{"compound": "cubic Lu3InC (lutetium indium carbide)", "space_group": "Pm-3m", "system": "+1.6% biaxial strain in the (110) plane", "method": "GGA-PBEsol", "density of states within about 0.2 eV of the Fermi level [states/eV per atom]": 0.141, "energy relative to the unstrained cell [meV/atom]": 6.811, "mean in-plane stress, positive in tension [GPa]": 3.312}
{"compound": "hexagonal Nb4MgC2As", "space_group": "P-6m2", "method": "GGA-PBEsol", "density of states within about 0.2 eV of the Fermi level [states/eV per atom]": 0.374}
{"compound": "FeAlSn", "space_group": "I4mm", "system": "+2.25% biaxial strain in the (001) plane, other dimensions held", "method": "LAK", "density of states within about 0.2 eV of the Fermi level [states/eV per atom]": 0.580, "mean Fermi velocity [10⁵ m/s]": 5.436, "spin polarisation near the Fermi level [%]": -20.66, "largest spin moment on one atom [μB]": 2.590}
{"compound": "HfPdP", "space_group": "P-62m", "method": "AM05", "density of states within about 0.2 eV of the Fermi level [states/eV per atom]": 0.570}
{"compound": "tetragonal ordered SrHf0.5Ti0.5Se3", "space_group": "P4mm", "system": "at 1 GPa", "method": "HSE06", "density of states within about 0.2 eV of the Fermi level [states/eV per atom]": 0.069}
{"compound": "hexagonal W2AlC (tungsten aluminum carbide)", "space_group": "P63/mmc", "method": "GGA-PBEsol", "density of states within about 0.2 eV of the Fermi level [states/eV per atom]": 0.618, "shear modulus (Hill average) [GPa]": 107.6, "Young's modulus (Hill average) [GPa]": 277.7, "elastic constant C11 [GPa]": 327.2, "elastic constant C12 [GPa]": 103.2, "elastic constant C13 [GPa]": 202.7}
{"compound": "rhombohedral ordered Hf0.2Ti0.8C", "space_group": "R-3m", "method": "v2-sregTM", "density of states within about 0.2 eV of the Fermi level [states/eV per atom]": 0.142}
{"compound": "orthorhombic Ba-Ir-Cu-Cd compound Ba2IrCuCd4", "space_group": "Amm2", "method": "r²SCAN", "density of states within about 0.2 eV of the Fermi level [states/eV per atom]": 0.503}
{"compound": "Sn2GePb5", "space_group": "Amm2", "method": "r²SCAN", "density of states within about 0.2 eV of the Fermi level [states/eV per atom]": 0.187}
{"compound": "hexagonal niobium diboride (NbB2)", "space_group": "P6/mmm", "system": "on the lattice of WB2", "method": "r2SCAN+SOC", "density of states within about 0.2 eV of the Fermi level [states/eV per atom]": 0.323}
{"compound": "monoclinic Ir-Ag-Cu compound Ir3AgCu4", "space_group": "Cm", "system": "+0.5% biaxial strain in the (001) plane", "method": "GAM", "density of states within about 0.2 eV of the Fermi level [states/eV per atom]": 1.092}
{"compound": "monoclinic ordered Hf0.25Ti0.75Si0.5Ge0.5", "space_group": "Pm", "system": "+1.5% uniaxial strain along [001]", "method": "r²SCAN", "density of states within about 0.2 eV of the Fermi level [states/eV per atom]": 0.297, "energy relative to the unstrained cell [meV/atom]": 1.757, "uniaxial stress, positive in tension [GPa]": 2.383}
{"compound": "rhombohedral Ag-Ni-Al compound Ag3Ni3Al", "space_group": "R3m", "method": "GGA-PBEsol", "density of states within about 0.2 eV of the Fermi level [states/eV per atom]": 0.679, "spin polarisation near the Fermi level [%]": -13.37, "largest spin moment on one atom [μB]": 0.263}
{"compound": "hexagonal IrZn2Ge (iridium zinc germanide)", "space_group": "P63/mmc", "method": "LDA", "density of states within about 0.2 eV of the Fermi level [states/eV per atom]": 0.200}
{"compound": "rhombohedral Fe-Zn-Ga compound Fe4ZnGa3", "space_group": "R-3m", "method": "HSE06", "remark": "doubtful: the run may have ended in a false, metastable or unconverged electronic or spin state", "density of states within about 0.2 eV of the Fermi level [states/eV per atom]": 0.361, "spin polarisation near the Fermi level [%]": -46.87, "largest spin moment on one atom [μB]": 2.822}
{"compound": "tetragonal Ra-Mn-Bi compound RaMn2Bi2", "space_group": "I4/mmm", "method": "GGA-PBEsol", "remark": "not the ground state", "density of states within about 0.2 eV of the Fermi level [states/eV per atom]": 0.914, "spin polarisation near the Fermi level [%]": -45.34, "largest spin moment on one atom [μB]": 3.753, "orbital moment of the most magnetic element [μB]": 0.089}
{"compound": "tetragonal Mn-Fe-Pd-Ni compound MnFe2PdNi2", "space_group": "P4mm", "method": "HSEsol", "remark": "doubtful: it relaxed to a cell whose proportions differ from the given one's by over 8%", "density of states within about 0.2 eV of the Fermi level [states/eV per atom]": 0.334, "spin polarisation near the Fermi level [%]": -36.57, "largest spin moment on one atom [μB]": 4.223}
{"compound": "rutile VO2", "space_group": "P42/mnm", "system": "-2.4% uniaxial strain along [110]", "method": "OFR2", "density of states within about 0.2 eV of the Fermi level [states/eV per atom]": 0.485, "spin polarisation near the Fermi level [%]": 99.96, "largest spin moment on one atom [μB]": 1.092}
{"compound": "L10 NbIr", "system": "-0.8% biaxial strain in the (100) plane", "method": "r²SCAN", "density of states within about 0.2 eV of the Fermi level [states/eV per atom]": 0.764, "mean Fermi velocity [10⁵ m/s]": 6.457, "energy relative to the unstrained cell [meV/atom]": 3.544, "mean in-plane stress, positive in tension [GPa]": -4.306}
{"compound": "La4Ag3Au", "space_group": "P4/mmm", "system": "at 4 GPa", "method": "HSE06", "density of states within about 0.2 eV of the Fermi level [states/eV per atom]": 0.598}
{"compound": "cubic LaAgO3 (lanthanum silver oxide)", "space_group": "Pm-3m", "method": "GGA-PBEsol", "density of states within about 0.2 eV of the Fermi level [states/eV per atom]": 0.172}
{"compound": "rhombohedral Ni-Ag-Al compound NiAgAl5", "space_group": "R3m", "method": "r²SCAN", "density of states within about 0.2 eV of the Fermi level [states/eV per atom]": 0.392}
{"compound": "tetragonal Zr2MoSi2 (zirconium molybdenum silicide)", "space_group": "P4/mbm", "method": "BEEF-vdW", "density of states within about 0.2 eV of the Fermi level [states/eV per atom]": 0.373}
{"compound": "MgPd5Al4", "space_group": "P4/mmm", "system": "-2% biaxial strain in the (100) plane", "method": "r²SCAN", "density of states within about 0.2 eV of the Fermi level [states/eV per atom]": 0.325, "mean in-plane stress, positive in tension [GPa]": -2.966}
{"compound": "Hf2Mn3Fe", "space_group": "R-3m", "method": "optPBE-vdW", "density of states within about 0.2 eV of the Fermi level [states/eV per atom]": 0.971, "spin polarisation near the Fermi level [%]": 32.80, "largest spin moment on one atom [μB]": 1.523}
{"compound": "rhombohedral Ba2Pd6GaAs (barium palladium gallium arsenide)", "space_group": "R-3m", "system": "-1.5% uniaxial strain along [0001]", "method": "OFR2", "remark": "doubtful: the average over energy may be far from the value at the Fermi level itself, and can even change the other way", "density of states within about 0.2 eV of the Fermi level [states/eV per atom]": 0.310}
{"compound": "La2CoAg", "space_group": "P21/m", "system": "-1.5% uniaxial strain along [010]", "method": "r²SCAN", "density of states within about 0.2 eV of the Fermi level [states/eV per atom]": 0.713}
{"compound": "rhombohedral PtV2Ge4 (platinum vanadium germanide)", "space_group": "R-3m", "method": "r2SCAN+rVV10", "density of states within about 0.2 eV of the Fermi level [states/eV per atom]": 0.542, "spin polarisation near the Fermi level [%]": 25.06, "largest spin moment on one atom [μB]": 1.497}
{"compound": "fcc Ir", "space_group": "Fm-3m", "method": "r²SCAN", "density of states within about 0.2 eV of the Fermi level [states/eV per atom]": 0.894, "mean Fermi velocity [10⁵ m/s]": 8.023}
{"compound": "cubic MgCo2Si (magnesium cobalt silicide)", "space_group": "Fm-3m", "method": "HSE06", "density of states within about 0.2 eV of the Fermi level [states/eV per atom]": 0.211, "mean Fermi velocity [10⁵ m/s]": 3.820}
{"compound": "A15 Nb3Pt", "space_group": "Pm-3n", "method": "optPBE-vdW", "density of states within about 0.2 eV of the Fermi level [states/eV per atom]": 1.353}
{"compound": "SrMgPt4Sn2", "space_group": "R-3m", "method": "GGA-PBEsol", "density of states within about 0.2 eV of the Fermi level [states/eV per atom]": 0.350}